Simulation summary

| formula | symmetry | case | functional | closest tantalum–phosphorus distance, charge state +2 [Å] | distance of the Ta atom from the lattice site, charge +2 [Å] | closest tantalum–phosphorus distance, charge state +1 [Å] | distance of the Ta atom from the lattice site, charge +1 [Å] | closest tantalum–phosphorus distance, charge state 0 [Å] | distance of the Ta atom from the lattice site, charge 0 [Å] |
|---|---|---|---|---|---|---|---|---|---|
| GaAl3P4 | P-43m | tantalum incorporated on the gallium sublattice, chemically ordered alloy | DFT (r2SCAN) | 2.41 | 0.01 | 2.44 | 0.01 | 2.46 | 0.01 |